Calculated properties

SevenNet-0 (machine-learned potential) run on Si4NbC3N2 (space group R-3m) finished: volume = 9.1 Å³/atom
GGA-PBEsol run on CsHgTlCl6 (space group P312) finished: volume = 34.4 Å³/atom
GGA-PBEsol run on GaB4AsSb4 (space group Cm) finished: volume = 18.7 Å³/atom
r2SCAN+D3(BJ)-ATM run on Ca6Al2O (space group Fm-3m) finished: volume = 26.2 Å³/atom
rev-vdW-DF2 run on NbMo3Se6Te2 (space group P3m1) finished: volume = 22.0 Å³/atom
r2SCAN+rVV10 run on FeTi2Te4 (space group C2/m) finished: volume = 21.9 Å³/atom
HSE run on La4Cd4SiGe3 (space group C2) finished: volume = 25.7 Å³/atom
r²SCAN run on Ni3Ga (space group Fm-3m) finished: volume = 11.1 Å³/atom